Simulation summary

orthorhombic MgO₆PdPt₂ (space group Cmmm, no. 65), for T = 300 K
functional: r2SCAN
frequency at 50% cumulative lattice thermal conductivity for 100 nm grains: 114 1/cm
frequency at 90% cumulative lattice thermal conductivity for 100 nm grains: 267 1/cm

orthorhombic PRb₃S₄ (space group Pnma, no. 62)
functional: r²SCAN+rVV10
mean onsite force constant of the rubidium atoms: 32 N/m
mean onsite force constant of the phosphorus atoms: 371 N/m
mean onsite force constant of the sulfur atoms: 130 N/m

orthorhombic Cu₂GeS₂Se₂Zn (space group Fmm2, no. 42)
functional: r2SCAN
remark: signs depend on the cell's orientation
piezoelectric strain constant d15: 1.0 pC/N
piezoelectric strain constant d24: 1.2 pC/N
piezoelectric strain constant d31: 0.2 pC/N
piezoelectric strain constant d32: 0.2 pC/N
piezoelectric strain constant d33: 1.0 pC/N

orthorhombic Gd₂O₄Sr (space group Pnma, no. 62), for T = 300 K
functional: r2SCAN
phonon frequency at which cumulative κ_lat reaches 50% of the total: 56 1/cm
phonon frequency at which cumulative κ_lat reaches 90% of the total: 146 1/cm

tetragonal BaO₅PdY₂ (space group P4/mbm, no. 127)
functional: r2SCAN
mean onsite force constant of the barium atoms: 94 N/m
mean onsite force constant of the yttrium atoms: 212 N/m
mean onsite force constant of the palladium atoms: 403 N/m
mean onsite force constant of the oxygen atoms: 167 N/m

cubic MnRh₂S₄ (space group Fd3̄m, no. 227)
functional: r2SCAN
V/N: 17.9 A^3/atom

BaCaAs2 (space group P-62m), holes
functional: r²SCAN + SOC
remark: The undoped crystal's own electrons and holes change the coefficient by 10 μV/K or more up to 10¹⁹ per cm³ at 300 K, up to 10²⁰ at 600 K and up to 10²⁰ at 900 K, and the second set's often at heavier doping and lower temperature too. Those values, of which some even have their sign reversed, hang on the gap, and on giving electrons and holes the same relaxation time. r2SCAN usually makes a gap too narrow. HSE06 gives these bands a gap of 0.46 eV
largest ratio of power factor to scattering time at 300 K with a thermopower of at least 100 μV/K in magnitude: 3.4 ×10¹⁰ W/(m K² s)

rhombohedral B₂BiO₆Sc (space group R3̄, no. 148), CB electrons
functional: HSE06 + SOC
300 K Seebeck coefficient when doped to 1e+18 carriers per cubic centimeter: -653 uV/K
300 K Seebeck coefficient when doped to 1e+19 carriers per cubic centimeter: -455 uV/K
300 K Seebeck coefficient when doped to 1e+20 carriers per cubic centimeter: -262 uV/K
300 K Seebeck coefficient when doped to 1e+21 carriers per cubic centimeter: -102 uV/K

monoclinic Br₄NbORb (space group C2, no. 5)
functional: r²SCAN+rVV10
specific heat capacity at constant volume cV (T = 298 K): 0.314 kJ/(kg K)

rhombohedral DyFO
functional: r2SCAN
remark: without LO-TO splitting
ω_max(Γ): 490 1/cm

orthorhombic B₄H₁₆KY (space group Cmcm, no. 63), CB electrons
functional: r²SCAN + SOC
300 K Seebeck coefficient when doped to 1e+18 carriers per cubic centimeter: -612 uV/K
300 K Seebeck coefficient when doped to 1e+19 carriers per cubic centimeter: -414 uV/K
300 K Seebeck coefficient when doped to 1e+20 carriers per cubic centimeter: -221 uV/K
300 K Seebeck coefficient when doped to 1e+21 carriers per cubic centimeter: -67 uV/K

triclinic FeO₆Sc₂Sn (space group P1, no. 1)
functional: r²SCAN+U
upper bound on the polarization switching barrier: 189 meV per atom